First-principles data

formula & symmetry & system & method & remark & result \\
\hline
tetragonal (P42/nmc) ZrO2 with Ce on 6.25% of the cation sites & - & clamped to the polar phase's (001) plane at 0% biaxial strain, in its own lowest orientation, one quasi-random Zr30Ce2O64 cell & r²SCAN+rVV10 & this method missed its lab check & energy relative to the polar Pca21 film 22.3 meV per formula unit \\
GaAs (space group F-43m) doped with 6.9×10²⁰ cm⁻³ Be occupying 3.12% of the Ga sublattice & - & periodically doped with neutral impurities, r2SCAN cell parameters from before doping, excluding SOC & LAK on r²SCAN geometries & not checked against measurements & number of free holes per dopant 1 \\
a-In-Ga-O (cation ratio In:Ga = 1:1) & - & Ga atom (bonded to 4 O; 2.85 Å from the defect) at an O vacancy (charge +2; the missing O was bonded to 1 In and 2 Ga; nearest metals Ga at 1.8 Å, In at 2.3 Å, Ga at 2.7 Å, Ga at 2.8 Å and In at 3.2 Å) & r²SCAN & not checked against measurements; a learned potential made the glass; includes a lasting rearrangement of the glass; without the cell's charged background, about 0.2 eV higher per unit of positive charge; with the core hole its sign may differ & initial-state Ga 1s binding-energy shift (relative to its element's mean in the defect-free film) -0.13 eV; initial-state Ga 1s binding-energy shift (relative to the same atom without the defect) -0.03 eV \\
substitutional nitrogen impurity (N_O) in low-density (5.53 g cm⁻³) amorphous InGaZnO$_4$ & - & fourfold-coordinated O site, originally 1.86 Å from Ga, 1.94 Å from Zn, 2.32 and 2.40 Å from two In, Fermi level at the bottom of the conduction band, ½N$_2$ and ½O$_2$ as references & HISS & a learned potential made the glass; not checked against measurements, and a related check on crystals missed; a single hole may be bound too weakly; one site in one model & formation energy (charge 0) 5.05 eV \\
amorphous In-Ga-Zn-O (In:Ga:Zn = 2:1:2) & - & In atom (bonded to 6 O; 3.20 Å from the defect) at an O vacancy holding one H (charge +1; as H on metal; the missing O was bonded to 2 Ga and 1 Zn; nearest metals Ga at 1.8 Å, Zn at 2.1 Å, Ga at 2.3 Å, Zn at 2.9 Å and In at 3.2 Å) & r²SCAN & not checked against measurements; a learned potential made the glass; without the cell's charged background, about 0.2 eV higher per unit of positive charge; with the core hole its sign may differ & initial-state In 1s binding-energy shift (relative to its element's mean in the defect-free film) 0.04 eV; initial-state In 1s binding-energy shift (relative to the same atom without the defect) -0.03 eV \\
bare m-HfO$_2$($\bar{1}$11) surface & - & ordered monolayer of the thiol C4H10S (R-SH → RS* + H*, R = butyl, H* on a surface anion) & rev-vdW-DF2 & this kind of calculation missed its lab check; at one density or more, protons moved, so the layer isn't quite the equation's product & packing density with the lowest energy per molecule (out of 2.29 and 4.58) 2.29 molecules/nm² \\
atomic F adsorbed on amorphous Al2O3 with 7.2 F per nm² & - & coverage of 0.90 nm⁻² & r²SCAN+rVV10 & one small patch, and a learned potential made the glass; the surface is metastable, as it has a lower form; a bond of the surface opens & net Bader charge on the adsorbate -0.89 e; vacuum level shift on adsorption -0.30 eV; magnitude of the adsorbate's Hirshfeld spin moment 0.00 μB \\
(2×1) Si(100) with H on every dimer atom, one each & - & etch step (*Si)2(*SiH)SiH + HF(g) → (*Si)2(*SiH)SiF + H2(g) (HF replacing H), 1.18 nm² surface cell & ωB97M-V//r²SCAN+rVV10 with a CCSD(T) cluster correction & r2SCAN+rVV10 missed its lab check on barriers & activation barrier (from the adsorbed state) 1.63 eV; transition-state energy (relative to the separated reactants) 1.45 eV; reverse barrier (from the adsorbed products) 2.43 eV; overall barrier (largest rise from any state to a later one, desorption included) 1.63 eV \\
β-Si$_3$N$_4$(0001) with OH and NH coverages of 6.0 and 6.0 nm⁻² & - & etch step (*N)SiF3 + HCl(g) → *NH + SiClF3(g) (HCl breaking the last Si-N back bond; once the site has reacted with 2 HF), 1.50 nm² surface cell & rev-vdW-DF2//r²SCAN+rVV10 & r2SCAN+rVV10 missed its lab check on barriers; the reference surface relaxed to a lower form; the surface is metastable, as it has a lower form & activation barrier (from the adsorbed state) 1.00 eV; transition-state energy (relative to the separated reactants) 0.58 eV; reverse barrier (from the adsorbed products) 1.08 eV \\
TiN(111), with a full layer of O in the places of the next N, and H on one O in three, carrying the product of O-H* + RuCp2 → O-Ru(C5H5)* + CpH & - & reaction Ru(C5H5)* + H2 → RuH(C5H5)* + H* (with that H on an atom that held the fragment), 0.93 nm² supercell & rev-vdW-DF2//r²SCAN+rVV10 & not checked against measurements & activation barrier (from the adsorbed state) 0.75 eV; transition-state energy (relative to the separated reactants) 0.64 eV; reaction energy (from the separated reactants to the adsorbed products) 0.47 eV \\
Cu & Fm-3m & free-standing 3.1 nm thick (111) film, 15 atomic layers, with 9 H atoms/nm² adsorbed in an ordered layer on the top face, 300 K, current along [10-1], by projection on atomic spheres & r²SCAN & - & share of the ballistic conductance (on the adsorbed H) 0.4 %; share of the ballistic conductance (layer 1 from the top) 6.3 %; share of the ballistic conductance (layer 2 from the top) 6.4 %; share of the ballistic conductance (layer 3 from the top) 6.5 %; share of the ballistic conductance (layer 4 from the top) 6.7 %; share of the ballistic conductance (layer 5 from the top) 6.7 % \\
platinum (Pt) & #225 & bound vacancy–hydrogen pair, hydrogen with 3 Pt in its first coordination shell & r²SCAN & run without spin, though r2SCAN would give the crystal moments & vibrational energy ħω of H in the fixed host (lowest of three modes) 101 meV; vibrational energy ħω of H in the fixed host (middle of three modes) 101 meV; vibrational energy ħω of H in the fixed host (highest of three modes) 140 meV \\
O + Pd system (two neutral atoms in free space) & - & lowest electronic state found, relative to the separated-atom limit & scalar-relativistic PBE0 & not checked against measurements & interaction energy (0.2 Å apart) 6995.2 eV; interaction energy (0.25 Å apart) 4348.3 eV; interaction energy (0.3 Å apart) 2831.7 eV; interaction energy (0.35 Å apart) 1931.1 eV; interaction energy (0.4 Å apart) 1372.5 eV; interaction energy (0.45 Å apart) 1003.9 eV \\
Ir & Fm-3m & jump of one solute Zn atom into a neighboring Ir vacancy, 2.72 Å jump with fractional vector 0, 0.5, 0.5 & RPBE & not checked against measurements & energy barrier 0.49 eV \\
wurtzite Ga0.75Sc0.25N with Al on 8.33% of the cation sites & - & stress-free, one quasi-random Ga32Sc12Al4N48 cell, uniform polarization reversal through the layered hexagonal structure & r²SCAN & not checked against measurements & switching barrier 264.7 meV per formula unit; energy of the reversed state relative to the start, with the dopants left in place 0.3 meV per formula unit \\
a-SiO$_2$ (4.1 OH/nm²) & - & etch step (*O)2Si(OH)2 + H2O(g) → (*O)Si(OH)3 + *OH (H2O breaking the Si-O back bond; once the site has reacted with 1 H2O), scission of the 1.63 Å bond at the Si with starting Si-O bonds of 1.61, 1.63, 1.63 and 1.63 Å, in-plane cell area 1.45 nm² & transition-state theory on HSE06-D3(BJ)//r²SCAN+rVV10 with a ωB97M-V cluster correction & r2SCAN+rVV10 missed its lab check on barriers; one patch of a glass that a learned potential made; one site of one small amorphous model; the surface is metastable, as it has a lower form & log10 of the rate of crossing the barrier in s⁻¹ (from the gas at 1 Torr, per free site, 250 °C) -8.4; log10 of the rate of crossing the barrier in s⁻¹ (from the gas at 1 Torr, per free site, 600 °C) -4.4; log10 of the rate constant of crossing the barrier in s⁻¹ (from the adsorbed state, 25 °C) -16.1; log10 of the rate constant of crossing the barrier in s⁻¹ (from the adsorbed state, 250 °C) -4.1; log10 of the rate constant of crossing the barrier in s⁻¹ (from the adsorbed state, 600 °C) 2.3 \\
CrB-type tungsten monoboride & - & - & RPBE & not checked against measurements & Fermi surface area summed over both spins 42.7 Å⁻²; mean Fermi velocity 7.51 ×10⁵ m/s; density of states at the Fermi level 0.426 states/(eV atom) \\
TiBr$_4$* + H* → TiBr$_3$* + HBr* on the Si-terminated TiSi(210) surface (b < c < a) & - & - & harmonic transition-state theory on optB88-vdW//rev-vdW-DF2 & the same calculation in rev-vdW-DF2 missed its lab check on barriers; the barrier may be too low, as DFT didn't follow the whole path & log10 of the forward rate constant in s⁻¹ (200 °C, per site at unit coverages) -5.2; log10 of the forward rate constant in s⁻¹ (300 °C, per site at unit coverages) -2.0; log10 of the forward rate constant in s⁻¹ (400 °C, per site at unit coverages) 0.3; log10 of the backward rate constant in s⁻¹ (300 °C, per site at unit coverages) 5.7 \\
Na substitutional at the Sn site of freestanding single-layer 1T-SnS$_2$ & - & - & r²SCAN+rVV10 & the same atoms are lower as another defect; not checked against measurements & formation energy when neutral (from bcc Na and α-Sn) 2.18 eV \\
CHCCHCHCC* → CHCCH* + CHCC* on Si-terminated PtSi(011) (b < a < c) & - & - & rev-vdW-DF2 & - & C-C distance in the transition state (breaking bond) 2.29 Å; magnitude of the transition state's imaginary frequency (rigid slab) 367 cm-1; net Bader charge on the adsorbate in the transition state -2.00 e; zero-point correction to the forward barrier -0.14 eV \\
hydroxylated rutile SnO$_2$(110) with 4.7 terminal and 4.7 bridging OH groups per nm² & - & reaction O-Sn(NMe2)3* → O-SnH(NMe2)2* + MeN=CH2 (β-hydride elimination; following O-H* + Sn(NMe2)4 → O-Sn(NMe2)3* + HNMe2; the grafted Sn is bonded to one O and one OH of the surface), 1.29 nm² surface cell & rev-vdW-DF2//r²SCAN+rVV10 & not checked against measurements; a lower path may exist; other bonds change too; sensitive to the slab's thickness & activation barrier (from the start of the path) 1.77 eV; reverse barrier (from the adsorbed products) 1.00 eV \\
decomposition of surface-bound (CH3)2NNH2 to surface-bound CH3N(CH2)NH2 and hydrogen adatom on Ru(0001) & - & - & harmonic transition-state theory on r²SCAN+rVV10//rev-vdW-DF2 & the same calculation in rev-vdW-DF2 missed its lab check on barriers & log10 of the forward rate constant in s⁻¹ (200 °C) 8.2; log10 of the forward rate constant in s⁻¹ (300 °C) 9.0; log10 of the forward rate constant in s⁻¹ (400 °C) 9.5; log10 of the backward rate constant in s⁻¹ (300 °C, per site at unit coverages) 3.3; log10 of the reaction probability per collision from the gas (300 °C) 0.0 \\
reaction Rh(hfac)(CO)2* → Rh(hfac)(CO)* + CO* on Rh(111) & - & hfac: hexafluoroacetylacetonate & rev-vdW-DF2 & this method puts whole depositions too far uphill & reaction energy (each species adsorbed separately) 0.09 eV \\
amorphous In-Ga-Zn-O (In:Ga:Zn = 1:1:4) & - & O atom (neighbours Ga at 1.88 Å (which has 3 O), Zn at 1.95 Å (4 O), Zn at 2.01 Å (4 O), In at 2.39 Å (5 O); 2.67 Å from the defect) at an O vacancy holding one H (charge -1; as H on metal; the missing O was bonded to 1 In, 1 Ga and 1 Zn; nearest metals Ga at 2.0 Å, In at 2.1 Å, Zn at 2.4 Å, In at 3.2 Å and Zn at 3.5 Å) & r²SCAN & not checked against measurements; a learned potential made the glass; it may ionize in a larger cell; metals trap two of the electrons, and in HSE06 such forms are almost never as stable as charge +1; without the cell's charged background, about 0.2 eV higher per unit of positive charge; with the core hole its sign may differ & initial-state O 1s binding-energy shift (relative to its element's mean in the defect-free film) -0.18 eV; initial-state O 1s binding-energy shift (relative to the same atom without the defect) -0.27 eV \\